Within mBEEF, Na2IrF6 (space group P-31m) is found to have a calculated electronic band gap of 0.6 eV. Within DFT (LDA), UCuAs2 (space group P4/nmm) (+1.5% biaxial strain in the (001) plane) is found to have a calculated electronic band gap of 0.0 eV. TiNiAl6 (space group C2/m) (at 2.5 GPa) was studied in r2SCAN+rVV10, where its calculated electronic band gap equals 0.0 eV. V3Fe2Pt (space group P3m1) (on the lattice of Mn3Fe2Pt) was studied in DFT (PBEsol), where its calculated electronic band gap equals 0.0 eV. PbSn2HgS4 (space group P2/m) was studied in DFT (r2SCAN), where its calculated electronic band gap equals 0.0 eV. hexagonal Laves phase TaCr2 was studied in DFT (r2SCAN), where its calculated electronic band gap equals 0.0 eV. Within BEEF-vdW, Ba2SiGeTe6 (space group P-1) (P-1 order with 100% unlike pairs) is found to have a calculated electronic band gap of 0.9 eV. Ge2Si5C (space group P3m1) (at 3 GPa) was studied in LAK, where its calculated electronic band gap equals 0.0 eV. IrNi8 (space group I4/mmm) was studied in hybrid DFT (HSE06), where its calculated electronic band gap equals 0.0 eV. Within HSEsol, a sheet of Re2S2SeTe is found to have a calculated electronic band gap of 0.0 eV. Within DD-PBE0, SbO2IF8 (space group P2_1/c) (at 4 GPa) is found to have a calculated electronic band gap of 7.1 eV. Within hybrid DFT (HSE06), Ta4Ru2NiPdSn4 (space group I-4) is found to have a calculated electronic band gap of 0.9 eV. Within B1WC, Na3TaF8 (space group C2/c) is found to have a calculated electronic band gap of 6.8 eV. Sr4CrFeO6 (space group C2/m) (+1.6% uniaxial strain along [001], other dimensions held) was studied in hybrid DFT (HSE06), where its calculated electronic band gap equals 1.9 eV. Within r2SCAN+rVV10, GeFBr (space group P2_1/m) (on the lattice of SnFBr) is found to have a calculated electronic band gap of 3.4 eV. TiCoNiAl (space group P42/mmc) was studied in HISS, where its calculated electronic band gap equals 0.0 eV. Within hybrid DFT (HSE06), Ag2SbGaSe4 (space group Ama2) is found to have a calculated electronic band gap of 0.3 eV. Within DFT (PBEsol), K2NaLaF6 (space group P4/mbm) is found to have a calculated electronic band gap of 5.0 eV. LaIrFeB2 (space group I-4m2) (on the lattice of ScIrFeB2) was studied in HISS, where its calculated electronic band gap equals 0.0 eV. Within hybrid DFT (HSE06), MnPt5Co6 (space group Cmmm) is found to have a calculated electronic band gap of 0.0 eV. LuFeSi (space group P4/nmm) was studied in hybrid DFT (HSE06), where its calculated electronic band gap equals 0.0 eV. TiIr2Al5 (space group I4/mmm) was studied in vdW-DF-cx, where its calculated electronic band gap equals 0.0 eV. C4H5BrAtN3 (space group P-1) was studied in HSE06+D3, where its calculated electronic band gap equals 2.7 eV. ZrTi3Bi2P2 (space group P3m1) was studied in DFT (PBEsol), where its calculated electronic band gap equals 0.0 eV. Ba2CuH6 (space group I4/mmm) was studied in hybrid DFT (HSE06), where its calculated electronic band gap equals 0.0 eV. Within r2SCAN-L, ScCoC (space group P42/mmc) (spins ferromagnetic) is found to have a calculated electronic band gap of 0.0 eV. Within hybrid DFT (HSE06), SnSiSe (space group P4/nmm) is found to have a calculated electronic band gap of 0.0 eV. Within hybrid DFT (HSE06), In2B2NAs3 (space group Amm2) (at 9 GPa) is found to have a calculated electronic band gap of 0.0 eV. Within HISS, Ni2Cu7Sn3 (space group Imm2) is found to have a calculated electronic band gap of 0.0 eV. Measurements on AsS (realgar, P21/c) find an optical gap of 2.4 eV (photoconductivity). Within r2SCAN0, AsS (space group P-3m1) is found to have a calculated electronic band gap of 1.0 eV. Within DFT (PBEsol), Sr3Sc4O9 (space group R3) is found to have a calculated electronic band gap of 3.8 eV. Sc3Cu4 (space group I4/mmm) (+0.8% biaxial strain in the (001) plane) was studied in hybrid DFT (HSE06), where its calculated electronic band gap equals 0.0 eV.